First-principles data

formula, symmetry, theory, lowest direct exciton binding energy [eV], optical gap (lowest bright exciton) [eV]
ScRbPH, P6_3mc, HSE06+BSE, 0.822, 2.149